DFT results

trigonal Cs2LaLuS4 (space group #164) | TM | volume per atom: 29 A^3/atom
MgIr3 (space group Imm2), at 6 GPa | DFT-LDA | volume per atom: 14 A^3/atom
rhombohedral Ge2Si2C (space group #160), +1.2% equibiaxial strain in (0001) | HSE06 hybrid DFT | volume per atom: 17 A^3/atom
tetragonal SnSi7 (space group #115), +1% equibiaxial strain in (001) | rVV10 | volume per atom: 23 A^3/atom
RbAgO2 (space group Pmmm) | SCAN | volume per atom: 17 A^3/atom
cubic VRhSn (space group #216) | PET-MAD-S 1.6+D3(BJ) (machine-learned potential) | volume per atom: 18 A^3/atom
orthorhombic KIn2 (space group #74) | DFT (PBEsol) | volume per atom: 31 A^3/atom
hexagonal CrNi2 (space group #194) | HSE06 hybrid DFT (remark: doubtful: the cell isn't fully relaxed) | volume per atom: 11 A^3/atom
cubic Ni3Rh (space group #221) | HSE06 hybrid DFT | volume per atom: 12 A^3/atom
orthorhombic TaTi3Si8 (space group #21) | DFT (PBEsol) | volume per atom: 14 A^3/atom
MgCd2HgTe4 (space group Amm2) | PET-OMat-S+D3(BJ) (machine-learned potential) | volume per atom: 34 A^3/atom
tetragonal Mg2CdZnO4 (space group #121) | r2SCAN meta-GGA | volume per atom: 13 A^3/atom
YCuSnSe2S (space group Cc), +1.2% biaxial strain in the (100) plane | r2SCAN+rVV10 | volume per atom: 24 A^3/atom
tetragonal InHf2Ti (space group #123) | DFT (PBEsol) | volume per atom: 20 A^3/atom
tetragonal TiRuNiAl (space group #99) | MACE-MPA-0 (machine-learned potential) | volume per atom: 14 A^3/atom
V6Cr3Mo (space group Amm2) | DFT (PBEsol) | volume per atom: 13 A^3/atom